Q: What does VASP (PBEsol with hybrid band edges) give for a crystal of ZnO with lithium doping of 10^17.8 per cm³, thermally annealed at 1000 °C following 1050 °C growth at anion share 0.97 under hydrogen at 10^0 bar (remark: hydrogen from H2 or its compound with the anion, whichever gives it the lower chemical potential)?
A: The acceptor level is 0.400 eV.

Task: estimate the HSE (33% exact exchange) with PBEsol spin-orbit shift result for a crystal of CdTe grown at anion share 0.2 and a temperature of 1000 °C, with phosphorus doping of 10^18.3 per cm³.
Answer: acceptor level 0.0498 eV

Q: What does HSE (25% exact exchange, 33% in cubic BN) give for a crystal of BP grown at anion share 0.6 and a temperature of 850 °C, with beryllium doping of 10^17.3 per cm³?
A: The acceptor level is 0.0820 eV.

Q: What does our DFT code (r2SCAN) give for CuGaSe2, doped with 10^20.2 cm⁻³ Zn, grown at 375 °C with anion share 1 and copper share 1?
A: The acceptor level is 0.0408 eV.

Task: estimate the HSE06 with PBEsol spin-orbit and vibrational shifts result for a crystal of Cu₂O grown at anion share 1 and a temperature of 1100 °C, with sodium doping of 10^16 per cm³.
Answer: acceptor level 0.145 eV

Task: estimate the HSE (33% exact exchange) result for a crystal of GaN grown at anion share 1 and a temperature of 1400 °C, with magnesium doping of 10^16.6 per cm³.
Answer: acceptor level 0.461 eV

Q: What does HSE (33% exact exchange) give for AlN–GaN alloy (2% GaN) doped with Mg to 10^15.2 cm⁻³, grown at 1250 °C, anion share 1 and a hydrogen partial pressure of 10^0 bar, with a post-growth anneal at 1250 °C (remark: hydrogen from H2 or its compound with the anion, whichever gives it the lower chemical potential)?
A: The acceptor level is 0.900 eV.

Task: estimate the HSE (33% exact exchange) result for AlN, doped with 10^17.6 cm⁻³ Mg, grown at 1400 °C with anion share 1.
Answer: acceptor level 0.908 eV

Task: estimate the VASP (PBEsol with hybrid band edges) result for AlN grown at 1400 °C and anion share 1 with Mg and In doping concentrations of 10^16.5 and 10^19 cm⁻³.
Answer: acceptor level 1.22 eV

Task: estimate the DFT code (r2SCAN) result for a crystal of CuGaO₂ with sodium doping of 10^20.7 per cm³, thermally annealed at 400 °C following 1100 °C growth at anion share 1 and copper share 0.5 under hydrogen at 10^−2 bar (remark: hydrogen from H2 or its compound with the anion, whichever gives it the lower chemical potential).
Answer: acceptor level 0.452 eV

Q: What does VASP (PBEsol with hybrid band edges) give for ZnTe–MgTe alloy (34% MgTe) doped with Na to 10^20.7 cm⁻³, grown at 1000 °C, anion share 1 and a hydrogen partial pressure of 10^−1 bar, with a post-growth anneal at 500 °C?
A: The acceptor level is 0.104 eV.

Q: What does HSE (33% exact exchange) give for AlN with a GaN content of 4% and magnesium doping of 10^16 cm⁻³, for a growth temperature of 1150 °C and an anion share of 1?
A: The acceptor level is 0.891 eV.

Q: What does VASP (PBEsol with hybrid band edges) give for a crystal of CuScO₂ with magnesium doping of 10^19.6 per cm³, thermally annealed at 550 °C following 1100 °C growth at anion share 1 and copper share 1 under hydrogen at 10^−0.5 bar (remark: hydrogen from H2 or its compound with the anion, whichever gives it the lower chemical potential)?
A: The acceptor level is 0.256 eV.

Task: estimate the HSE06 with charged-cell correction result for (P, O)-codoped MoS₂ (10^19.2 and 10^16.6 cm⁻³, respectively) grown at 1100 °C with anion share 0.55 under a hydrogen partial pressure of 10^−4 bar and post-annealed at 600 °C (remark: hydrogen from H2 or its compound with the anion, whichever gives it the lower chemical potential).
Answer: acceptor level 0.208 eV

Task: estimate the HSE06 with PBEsol spin-orbit shift result for a crystal of WSe₂ grown at anion share 0.7 and a temperature of 950 °C, with niobium doping of 10^20.3 per cm³.
Answer: acceptor level 0.139 eV

Task: estimate the VASP (PBEsol with hybrid band edges) result for a cubic solid solution of 20% AlN in GaN doped with magnesium to 10^16.2 cm⁻³, grown at 950 °C with an anion share of 1 and a hydrogen partial pressure of 10^0 bar, and post-annealed at 800 °C (remark: hydrogen from H2 or its compound with the anion, whichever gives it the lower chemical potential).
Answer: acceptor level 0.190 eV

Q: What does VASP (PBEsol with hybrid band edges) give for GeO2, doped with 10^18 cm⁻³ Ga, grown at 1300 °C with anion share 0.9 and 10^0 bar of hydrogen, annealed at 1300 °C (remark: hydrogen from H2 or its compound with the anion, whichever gives it the lower chemical potential)?
A: The acceptor level is 0.178 eV.

Q: What does HSE (33% exact exchange) with PBEsol spin-orbit shift give for CdTe with a MgTe content of 8% and sodium doping of 10^17 cm⁻³, for a growth temperature of 800 °C and an anion share of 0.65?
A: The acceptor level is 0.0682 eV.

Q: What does HSE06 defect energies with PBEsol spin-orbit shift give for InSe, doped with 10^17.7 cm⁻³ Cd, grown at 650 °C with anion share 0.78?
A: The acceptor level is 0.137 eV.

Task: estimate the HSE (33% exact exchange) with PBEsol spin-orbit shift result for a crystal of GaSb grown at anion share 0.9 and a temperature of 700 °C, with zinc doping of 10^19.95 per cm³.
Answer: acceptor level 0.0106 eV

Q: What does HSE06 with charged-cell correction give for a crystal of MoTe₂ grown at anion share 0.7 and a temperature of 550 °C, with niobium doping of 10^19.8 per cm³?
A: The acceptor level is 0.108 eV.

Q: What does HSE06 with charged-cell correction give for a 4H-SiC crystal grown in hydrogen (10^−1 bar, 2050 °C, anion share 1) with Al incorporated at 10^18.4 cm⁻³ and then heat-treated at 2050 °C (remark: hydrogen from H2 or its compound with the anion, whichever gives it the lower chemical potential)?
A: The acceptor level is 0.213 eV.

Q: What does VASP (PBEsol with hybrid band edges) give for SnO grown at 450 °C and anion share 0 with Na and Sb doping concentrations of 10^17 and 10^16 cm⁻³?
A: The acceptor level is 0.0606 eV.

Q: What does HSE06 defect energies with charge correction give for 4H-SiC, doped with 10^20 cm⁻³ Al, grown at 2000 °C with anion share 0.5 and 10^−1 bar of hydrogen, annealed at 1200 °C (remark: hydrogen from H2 or its compound with the anion, whichever gives it the lower chemical potential)?
A: The acceptor level is 0.213 eV.

Q: What does HSE06 with PBEsol spin-orbit shift give for a crystal of WS₂ with niobium doping of 10^20.17 per cm³, thermally annealed at 600 °C following 950 °C growth at anion share 0.6 under hydrogen at 10^−3.5 bar (remark: hydrogen from H2 or its compound with the anion, whichever gives it the lower chemical potential)?
A: The acceptor level is 0.177 eV.

Task: estimate the HSE (33% exact exchange) with PBEsol spin-orbit shift result for CuI, doped with 10^16 cm⁻³ Na, grown at 350 °C with anion share 0.69.
Answer: acceptor level 0.150 eV

Q: What does HSE (33% exact exchange) with charged-cell correction give for a crystal of InP grown at anion share 0.93 and a temperature of 1000 °C, with beryllium doping of 10^16.5 per cm³?
A: The acceptor level is 0.0331 eV.

Task: estimate the DFT code (r2SCAN) result for Ga2O3, doped with 10^16.3 cm⁻³ Ca, grown at 750 °C with anion share 1 and 10^0 bar of hydrogen, annealed at 750 °C (remark: hydrogen from H2 or its compound with the anion, whichever gives it the lower chemical potential).
Answer: acceptor level 0.385 eV

Q: What does HSE (33% exact exchange) defect calculations give for a crystal of GaP grown at anion share 0 and a temperature of 900 °C, with beryllium doping of 10^18.8 per cm³?
A: The acceptor level is 0.0392 eV.

Task: estimate the HSE (25% exact exchange in Si, 33% in Ge) result for gallium-doped silicon grown at 850 °C with a dopant concentration of 10^18.4 cm⁻³.
Answer: acceptor level 0.0513 eV

Q: What does HSE (25% exact exchange, 33% in cubic BN) give for a crystal of BAs grown at anion share 0.33 and a temperature of 900 °C, with beryllium doping of 10^18.72 per cm³?
A: The acceptor level is 0.0488 eV.

Q: What does our DFT code (r2SCAN) give for AlSb with an AlAs content of 45% and beryllium doping of 10^20.4 cm⁻³, for a growth temperature of 850 °C and an anion share of 1?
A: The acceptor level is 0.0421 eV.